{"compound": "Sc3In2GaN6", "space_group": "P-3m1", "method": "r²SCAN", "me* [m_e]": 0.66}
{"compound": "Rb2CuBi", "space_group": "Cmcm", "method": "r²SCAN+SOC", "me* [m_e]": 0.20}
{"compound": "Cd2Mg2SeTe3", "space_group": "P3m1", "method": "GGA-PBEsol", "me* [m_e]": 0.11}
{"compound": "BaTiP2O8", "space_group": "P-3m1", "method": "SOGGA11", "remark": "doubtful", "me* [m_e]": 1.45}
{"compound": "ordered Rb0.5K0.5O", "space_group": "C2/c", "method": "SCAN", "me* [m_e]": 0.97}
{"compound": "CsYSeTe", "space_group": "R3m", "method": "GGA-PBEsol", "me* [m_e]": 0.44}
{"compound": "InSbS", "space_group": "P21/m", "method": "GGA-PBEsol", "me* [m_e]": 0.12}
{"compound": "Li3YAs2", "space_group": "P-3m1", "method": "vdW-DF2", "me* [m_e]": 0.36}
{"compound": "Ba2CdC3N6", "space_group": "C2/m", "method": "BLYP", "me* [m_e]": 0.92}
{"compound": "Cs2PbBr3I", "space_group": "I4mm", "method": "r²SCAN", "me* [m_e]": 0.28}
{"compound": "Zr4Fe2Pd2Bi3Sb", "space_group": "C2", "method": "r²SCAN+rVV10", "me* [m_e]": 0.89}
{"compound": "Ba2YAlO5", "space_group": "Imma", "method": "DFT-LDA", "me* [m_e]": 0.54}
{"compound": "YScIn2N4", "space_group": "P4mm", "method": "GGA-PBEsol", "me* [m_e]": 0.28}
{"compound": "Mg3BN3", "space_group": "P4/mmm", "method": "rSCAN", "me* [m_e]": 0.30}
{"compound": "HfPt2Se5Te", "space_group": "Cm", "method": "HSE06+D3(BJ)", "remark": "doubtful", "me* [m_e]": 0.73}
{"compound": "CsKCdS2", "space_group": "P3m1", "method": "HLE17", "me* [m_e]": 0.36}
{"compound": "C3Ge2Si", "space_group": "Imm2", "method": "r²SCAN", "me* [m_e]": 0.39}
{"compound": "Cd3Be2S4Te", "space_group": "R3m", "method": "HSE", "me* [m_e]": 0.22}
{"compound": "PbGaAlO4", "space_group": "P4/nbm", "method": "mTASK", "me* [m_e]": 0.43}
{"compound": "ordered PbSe0.8Te0.2", "space_group": "R3m", "method": "r²SCAN", "me* [m_e]": 0.63}
{"compound": "Ag3CuCl4", "space_group": "I-42m", "method": "r²SCAN+rVV10", "me* [m_e]": 0.27}
{"compound": "Na4Cu2PSb", "space_group": "Amm2", "method": "r²SCAN+SOC", "me* [m_e]": 0.26}
{"compound": "Cd3HgS2Se2", "space_group": "Pmm2", "method": "HSEsol+SOC", "me* [m_e]": 0.10}
{"compound": "LuIn3GaN5", "space_group": "R3m", "method": "GGA-PBEsol", "remark": "doubtful: the gap is so narrow that the bands may be inverted", "me* [m_e]": 0.07}
{"compound": "La4O2TeS3", "space_group": "Cm", "method": "GGA-PBEsol", "me* [m_e]": 0.53}
{"compound": "Cu2CdTiS4", "space_group": "I-42m", "method": "DFT-LDA", "me* [m_e]": 0.81}
{"compound": "K3Bi3TeS2Se3", "space_group": "Cm", "method": "LMBJ", "me* [m_e]": 0.29}
{"compound": "K4H4TeSSe2", "space_group": "Cm", "method": "optPBE-vdW", "me* [m_e]": 0.38}
{"compound": "Be2HgZnS4", "space_group": "Cm", "method": "r²SCAN", "me* [m_e]": 0.24}
{"compound": "MgHg2Zn2Te5", "space_group": "Imm2", "method": "MVS", "me* [m_e]": 0.17}
{"compound": "K2BaMgP2", "space_group": "P-4m2", "method": "TASK", "me* [m_e]": 0.30}
{"compound": "AgBSiO4", "space_group": "I-4", "method": "GGA-PBEsol", "me* [m_e]": 0.49}